Simulation summary

Formula & Method & Remark & Highest Γ-point phonon frequency [cm⁻¹] \\
\hline
AlB2-type TiB$_{2}$ & PET-OMAD-S (machine-learned potential) & without LO-TO splitting & 887 \\